Computed values

compound & symmetry & method & reflectance (450 nm) [%] & reflectance (550 nm) [%] & reflectance (633 nm) [%] & reflectance (650 nm) [%] \\
\hline
ZnPt$_2$Pd$_3$ & #65 & r²SCAN & 65 & 69 & 73 & 74 \\